Formula	Symmetry	System	Functional	Remark	Result
Pd	Fm-3m	S at an interstitial site (S<sub>i</sub>), lowest-energy site, S coordinated by 6 Pd	r²SCAN	run without spin, though r2SCAN would give the crystal moments	ħω_min of the three S normal modes (frozen host) 51 meV; S vibrational energy ħω (middle of three modes, frozen host lattice) 51 meV; highest of the three localised-mode energies of sulfur (frozen host) 51 meV
TiN	Fm-3m	S diffusing interstitially, in its stable configuration S displaces N and occupies its site, at the highest-energy transition state for 3D diffusion, S coordinated by 2 N and 2 Ti	r²SCAN	-	lower local-mode energy ħω_⊥ of sulfur transverse to the path (frozen host) 32 meV; ħω of S (stiffer of two modes perpendicular to the path, fixed host) 90 meV
Ir	Fm-3m	S at an interstitial site (S<sub>i</sub>), lowest-energy site, S coordinated by 6 Ir	r²SCAN	-	ħω_min of the three S normal modes (frozen host) 61 meV; S vibrational energy ħω (middle of three modes, frozen host lattice) 61 meV; highest of the three localised-mode energies of sulfur (frozen host) 61 meV